CaBi2O6 (P-31m) was studied in r2SCAN, where its electronic permittivity by r2SCAN equals 4.30.